{"compound": "corundum-type In₂O₃", "space_group": "R3̄c", "system": "Hᵢ⁰, 40-atom supercell, O-rich conditions", "method": "MACE-MPA-0 (machine-learned potential)", "formation enthalpy [eV]": 0.23}
{"compound": "ordered Ga₀.₄In₀.₆As", "space_group": "Cm", "system": "v_Ga⁰ (site 2 of 2), 40-atom supercell, referenced to the pure elements", "method": "DFT-LDA", "remark": "doubtful: it includes the strain energy of another functional's geometry", "formation enthalpy [eV]": 3.24}
{"compound": "ZnGeN2", "space_group": "R3m", "system": "neutral N vacancy (next to 1 Ge and 3 Zn), 28-atom cell, from the pure elements", "method": "DFT (PBEsol)", "formation enthalpy [eV]": 1.07}
{"compound": "ordered Ga₀.₅Al₀.₅As", "space_group": "Cm", "system": "v_Al⁰ (site 1 of 3), 36-atom supercell, referenced to the pure elements", "method": "r2SCAN meta-GGA", "formation enthalpy [eV]": 4.33}